DFT results

initially clean TiN(100) with 5.6 O atoms added per nm², recoil ejection of TiO2 from the surface, outward-normal kick to the whole TiO2 group incl. shared ligands, 2 Ti-N and 2 O-Ti bonds to the surface, Ti 1.04 Å below the highest atom, 0.71 nm² cell, 0 K, one trajectory, 16.89 eV recoil / r²SCAN molecular dynamics / change in TiO2 height from 0 to 92.36 fs 3.51 Å / change in TiO2 height from 0 to 117.52 fs 4.03 Å